Simulation summary

wurtzite GaN [P63mc], Fe on Ga's site next to O on N's site, charge +1, spin 5/2, about Cs symmetry, nucleus: Ga with 4 N at 1.94 to 1.95 Å, 3.2 Å from the atom with the most spin / HSE06 / quadrupole coupling eQVzz/h of ⁶⁹Ga: -3.79 MHz / field-gradient asymmetry η: 0.73 / net spin on the atom (in its Voronoi cell): 0.011 electrons / net s spin on the atom (in its PAW sphere): 0.002 electrons / net p spin on the atom (in its PAW sphere): 0.007 electrons / net d spin on the atom (in its PAW sphere): 0.004 electrons